Na2HfCl4Br2 [I4/m]
functional: DFT-r2SCAN
formation energy: -2.0 eV atom⁻¹